We ran PBEsol ΔSCF on r2SCAN+rVV10 geometries on a surface Hf atom (bonded to 4 O and H; 0.9 Å below the adsorbate-free surface's top heavy atom) beside intact adsorbed B2H6 on clean monoclinic HfO2(001) surface (adsorbed at a surface density of 0.95 × 10¹⁴ per cm²) (remark: its lab check passed, but had no case like this; the surface is metastable, as it has a lower form; its calibration, in a metal, may not carry over; at best metastable, as a reacted form is lower; a bond of the surface opens; less sure for a transition metal in a compound) and found that its EB(Hf 4f7/2) (adsorbate-free surface E_vac = 0, calibrated to one experimental line) is 22.10 eV.